Ba10Cu5O17 (P-1) was studied in r2SCAN, where its magnetic moment per atom equals 0.00 μB per atom.
Within r2SCAN, InAl$_2$N$_3$ (No. 36) is found to have a magnetic moment per atom of 0.00 μB per atom.
Hf$_2$ZrN$_4$ (No. 63) was studied in r2SCAN, where its magnetic moment per atom equals 0.00 μB per atom.
K$_3$Cu$_3$As$_2$ (No. 166) was studied in r2SCAN+rVV10, where its magnetic moment per atom equals 0.00 μB per atom.
Within r2SCAN, Gd5Au2Te (I4/mcm) is found to have a magnetic moment per atom of 4.98 μB per atom.
GaAl$_3$Sb$_4$ (No. 215) was studied in r2SCAN+rVV10, where its magnetic moment per atom equals 0.00 μB per atom.
CaLaGe$_2$ (No. 38) was studied in r2SCAN, where its magnetic moment per atom equals 0.00 μB per atom.
Within LDA, CrB-type BaPb is found to have a magnetic moment per atom of 0.00 μB per atom.